First-principles data

Calculations on monoclinic AgSn2SbSe4 [#10] with r2SCAN+rVV10 yield an electric field gradient V_zz at Ag of 0.53 ×10²¹ V/m², an asymmetry parameter of the electric field gradient at Ag of 0.04, an electric field gradient V_zz at Sb of -2.84 ×10²¹ V/m², an asymmetry parameter of the electric field gradient at Sb of 0.67, an unsigned quadrupole coupling constant (QCC) of Sb of 37.2 MHz and a highest Sb NQR frequency of 10.4 MHz. Calculations on hexagonal Zr5Al3N [#193] with r²SCAN yield an electric field gradient V_zz at Al of 1.49 ×10²¹ V/m², an asymmetry parameter of the electric field gradient at Al of 0.11, an unsigned quadrupole coupling constant (QCC) of Al of 5.29 MHz, a highest Al NQR frequency of 1.58 MHz, an electric field gradient V_zz at N of -1.45 ×10²¹ V/m² and an asymmetry parameter of the electric field gradient at N of 0.00. With r²SCAN, we obtain for rhombohedral Y2Mg17 [#166] an electric field gradient V_zz at Y of 0.80 ×10²¹ V/m² and an asymmetry parameter of the electric field gradient at Y of 0.00. Calculations on monoclinic BaGaPaO5 [#15] with r²SCAN yield an electric field gradient V_zz at Ba of 20.3 ×10²¹ V/m², an asymmetry parameter of the electric field gradient at Ba of 0.46, an unsigned quadrupole coupling constant (QCC) of Ba of 116 MHz, a highest Ba NQR frequency of 60.0 MHz, an electric field gradient V_zz at Ga of 2.13 ×10²¹ V/m² and an asymmetry parameter of the electric field gradient at Ga of 0.79. With r²SCAN, we obtain for hexagonal AgGa [#187] an electric field gradient V_zz at Ga of -4.59 ×10²¹ V/m², an asymmetry parameter of the electric field gradient at Ga of 0.00, an unsigned quadrupole coupling constant (QCC) of Ga of 19.0 MHz and a highest Ga NQR frequency of 9.50 MHz. With r²SCAN, we obtain for YRu2B2 [I4/mmm] an electric field gradient V_zz at B of 1.73 ×10²¹ V/m², an asymmetry parameter of the electric field gradient at B of 0.00, an unsigned quadrupole coupling constant (QCC) of B of 1.70 MHz and a highest B NQR frequency of 0.851 MHz. With r²SCAN, we obtain for orthorhombic Mg5PdAg6 [#71] an electric field gradient V_zz at Pd of -3.42 ×10²¹ V/m², an asymmetry parameter of the electric field gradient at Pd of 0.86, an unsigned quadrupole coupling constant (QCC) of Pd of 54.5 MHz and a highest Pd NQR frequency of 14.8 MHz. With r²SCAN, we obtain for V14Cr [P42/mnm] an electric field gradient V_zz at Cr of 2.47 ×10²¹ V/m², an asymmetry parameter of the electric field gradient at Cr of 0.14, an unsigned quadrupole coupling constant (QCC) of Cr of 8.95 MHz and a highest Cr NQR frequency of 4.49 MHz. With r²SCAN, we obtain for Sr2HoRuO6 [P21/c] an electric field gradient V_zz at Sr of -4.26 ×10²¹ V/m², an asymmetry parameter of the electric field gradient at Sr of 0.50, an unsigned quadrupole coupling constant (QCC) of Sr of 31.4 MHz, a highest Sr NQR frequency of 5.13 MHz, an electric field gradient V_zz at Ru of 0.48 ×10²¹ V/m² and an asymmetry parameter of the electric field gradient at Ru of 0.93. Calculations on orthorhombic LaMn6Al6 [#44] with r²SCAN yield an electric field gradient V_zz at La of -5.33 ×10²¹ V/m², an asymmetry parameter of the electric field gradient at La of 0.98, an unsigned quadrupole coupling constant (QCC) of La of 26.6 MHz and a highest La NQR frequency of 5.10 MHz. With r²SCAN, we obtain for cubic La5Rh3Al2 [#199] an electric field gradient V_zz at Rh of 16.9 ×10²¹ V/m², an asymmetry parameter of the electric field gradient at Rh of 0.75, an electric field gradient V_zz at Al of 1.74 ×10²¹ V/m², an asymmetry parameter of the electric field gradient at Al of 0.00, an unsigned quadrupole coupling constant (QCC) of Al of 6.18 MHz and a highest Al NQR frequency of 1.86 MHz. Calculations on tetragonal Ta4CrMn [#123] with r²SCAN yield an electric field gradient V_zz at Cr of 1.31 ×10²¹ V/m², an asymmetry parameter of the electric field gradient at Cr of 0.00, an unsigned quadrupole coupling constant (QCC) of Cr of 4.73 MHz, a highest Cr NQR frequency of 2.37 MHz, an electric field gradient V_zz at Mn of -0.94 ×10²¹ V/m² and an asymmetry parameter of the electric field gradient at Mn of 0.00. With r2SCAN+rVV10, we obtain for Tl6MoBr12 [P-1] an electric field gradient V_zz at Mo of 6.52 ×10²¹ V/m², an asymmetry parameter of the electric field gradient at Mo of 0.61, an unsigned quadrupole coupling constant (QCC) of Mo of 3.47 MHz and a highest Mo NQR frequency of 0.978 MHz. With r²SCAN, we obtain for cubic CaYRu4 [#216] an electric field gradient V_zz at Ca of 0.00 ×10²¹ V/m², an electric field gradient V_zz at Y of 0.00 ×10²¹ V/m², an electric field gradient V_zz at Ru of -3.82 ×10²¹ V/m², an asymmetry parameter of the electric field gradient at Ru of 0.00, an unsigned quadrupole coupling constant (QCC) of Ru of 42.5 MHz and a highest Ru NQR frequency of 12.7 MHz. Calculations on MoRu [Cmmm] with r²SCAN yield an electric field gradient V_zz at Mo of 2.42 ×10²¹ V/m², an asymmetry parameter of the electric field gradient at Mo of 0.97, an unsigned quadrupole coupling constant (QCC) of Mo of 1.29 MHz, a highest Mo NQR frequency of 0.341 MHz, an electric field gradient V_zz at Ru of 3.10 ×10²¹ V/m² and an asymmetry parameter of the electric field gradient at Ru of 0.49. Calculations on tetragonal CaZnIn3 [#107] with r²SCAN yield an electric field gradient V_zz at Ca of 0.96 ×10²¹ V/m², an asymmetry parameter of the electric field gradient at Ca of 0.00, an unsigned quadrupole coupling constant (QCC) of Ca of 0.943 MHz, a highest Ca NQR frequency of 0.202 MHz, an electric field gradient V_zz at Zn of -2.33 ×10²¹ V/m² and an asymmetry parameter of the electric field gradient at Zn of 0.00. Calculations on Sr2Pt4Ge3Bi [P-4m2] with r²SCAN yield an electric field gradient V_zz at Sr of 1.97 ×10²¹ V/m², an asymmetry parameter of the electric field gradient at Sr of 0.47, an unsigned quadrupole coupling constant (QCC) of Sr of 14.5 MHz, a highest Sr NQR frequency of 2.38 MHz, an electric field gradient V_zz at Bi of -38.1 ×10²¹ V/m² and an asymmetry parameter of the electric field gradient at Bi of 0.00. With r²SCAN, we obtain for rhombohedral LaYMg2Au4 [#166] an electric field gradient V_zz at Mg of 1.90 ×10²¹ V/m², an asymmetry parameter of the electric field gradient at Mg of 0.00, an unsigned quadrupole coupling constant (QCC) of Mg of 9.13 MHz and a highest Mg NQR frequency of 2.74 MHz. Calculations on Zr6C2O [Pnnm] with r²SCAN yield an electric field gradient V_zz at C of 0.17 ×10²¹ V/m², an asymmetry parameter of the electric field gradient at C of 0.51, an electric field gradient V_zz at O of -0.69 ×10²¹ V/m², an asymmetry parameter of the electric field gradient at O of 0.25, an unsigned quadrupole coupling constant (QCC) of O of 0.425 MHz and a highest O NQR frequency of 0.126 MHz. Calculations on tetragonal La5PS4 [#139] with r2SCAN+rVV10 yield an electric field gradient V_zz at P of 0.20 ×10²¹ V/m² and an asymmetry parameter of the electric field gradient at P of 0.00. With r2SCAN+rVV10, we obtain for KNa2Ag2Br5 [C2/m] an electric field gradient V_zz at K of 0.87 ×10²¹ V/m², an asymmetry parameter of the electric field gradient at K of 0.13, an unsigned quadrupole coupling constant (QCC) of K of 1.27 MHz, a highest K NQR frequency of 0.638 MHz, an electric field gradient V_zz at Na of -0.102 ×10²¹ V/m² and an asymmetry parameter of the electric field gradient at Na of 0.84. With r2SCAN+rVV10, we obtain for SrY5Bi6 [C2/m] an electric field gradient V_zz at Sr of 0.15 ×10²¹ V/m², an asymmetry parameter of the electric field gradient at Sr of 0.20, an unsigned quadrupole coupling constant (QCC) of Sr of 1.07 MHz and a highest Sr NQR frequency of 0.178 MHz. With r²SCAN, we obtain for orthorhombic CaCu5Al2 [#71] an electric field gradient V_zz at Ca of -2.06 ×10²¹ V/m², an asymmetry parameter of the electric field gradient at Ca of 0.73, an unsigned quadrupole coupling constant (QCC) of Ca of 2.04 MHz, a highest Ca NQR frequency of 0.411 MHz, an electric field gradient V_zz at Al of -2.31 ×10²¹ V/m² and an asymmetry parameter of the electric field gradient at Al of 0.45. Calculations on monoclinic Fe2NbS3 [#11] with r2SCAN+rVV10 yield an electric field gradient V_zz at Nb of -6.89 ×10²¹ V/m², an asymmetry parameter of the electric field gradient at Nb of 0.45, an unsigned quadrupole coupling constant (QCC) of Nb of 53.3 MHz and a highest Nb NQR frequency of 8.74 MHz. Calculations on rhombohedral Ba6NiPd2Au [#146] with r²SCAN yield an electric field gradient V_zz at Ni of -0.33 ×10²¹ V/m², an asymmetry parameter of the electric field gradient at Ni of 0.00, an unsigned quadrupole coupling constant (QCC) of Ni of 1.28 MHz and a highest Ni NQR frequency of 0.638 MHz. With r2SCAN+rVV10, we obtain for C8H7KO2Se [P21/c] an electric field gradient V_zz at K of 1.19 ×10²¹ V/m², an asymmetry parameter of the electric field gradient at K of 0.58, an unsigned quadrupole coupling constant (QCC) of K of 1.74 MHz, a highest K NQR frequency of 0.917 MHz, an electric field gradient V_zz at Se of 41.5 ×10²¹ V/m² and an asymmetry parameter of the electric field gradient at Se of 0.70. Calculations on tetragonal V2Pt9Al [#123] with r²SCAN yield an electric field gradient V_zz at V of -2.79 ×10²¹ V/m², an asymmetry parameter of the electric field gradient at V of 0.00, an unsigned quadrupole coupling constant (QCC) of V of 3.51 MHz, a highest V NQR frequency of 0.751 MHz and an electric field gradient V_zz at Al of 0.02 ×10²¹ V/m². Calculations on orthorhombic Sr2AlSn2 [#72] with r²SCAN yield an electric field gradient V_zz at Sr of -1.59 ×10²¹ V/m², an asymmetry parameter of the electric field gradient at Sr of 0.77, an unsigned quadrupole coupling constant (QCC) of Sr of 11.7 MHz, a highest Sr NQR frequency of 1.85 MHz, an electric field gradient V_zz at Al of 1.16 ×10²¹ V/m² and an asymmetry parameter of the electric field gradient at Al of 0.26. Calculations on rhombohedral AgZn6Ga [#148] with r²SCAN yield an electric field gradient V_zz at Ag of 5.39 ×10²¹ V/m², an asymmetry parameter of the electric field gradient at Ag of 0.01, an electric field gradient V_zz at Zn of -3.16 ×10²¹ V/m², an asymmetry parameter of the electric field gradient at Zn of 0.92, an unsigned quadrupole coupling constant (QCC) of Zn of 9.33 MHz and a highest Zn NQR frequency of 2.50 MHz. With r²SCAN, we obtain for BaLa4Si3O13 [P63] an electric field gradient V_zz at Ba of -7.89 ×10²¹ V/m², an asymmetry parameter of the electric field gradient at Ba of 0.00, an unsigned quadrupole coupling constant (QCC) of Ba of 45.0 MHz, a highest Ba NQR frequency of 22.5 MHz, an electric field gradient V_zz at Si of 0.80 ×10²¹ V/m² and an asymmetry parameter of the electric field gradient at Si of 0.77. With r²SCAN, we obtain for orthorhombic Y4AsSe3 [#65] an electric field gradient V_zz at As of -0.74 ×10²¹ V/m², an asymmetry parameter of the electric field gradient at As of 0.58, an unsigned quadrupole coupling constant (QCC) of As of 5.59 MHz and a highest As NQR frequency of 2.95 MHz. Calculations on monoclinic SrCoF5 [#15] with r2SCAN+U yield an electric field gradient V_zz at Sr of -2.36 ×10²¹ V/m², an asymmetry parameter of the electric field gradient at Sr of 0.27, an unsigned quadrupole coupling constant (QCC) of Sr of 17.4 MHz, a highest Sr NQR frequency of 2.88 MHz, an electric field gradient V_zz at Co of 15.0 ×10²¹ V/m² and an asymmetry parameter of the electric field gradient at Co of 0.39.